Computed values

With PET-OMat-S (machine-learned potential), we obtain for Nb4Ti in C2/m, #12 (-0.8% uniaxial deformation along [100]) a V/N of 18.0 Å³/atom.
With PBEsol, we obtain for Ga5Ni2Pt2Ru in P4mm, #99 a V/N of 13.3 Å³/atom.
Calculations on Ni7Cu2 in P-31m with PET-OMat-S (machine-learned potential) yield a V/N of 11.0 Å³/atom.
With WC, we obtain for AuBi2F8 in C2/m a V/N of 13.9 Å³/atom.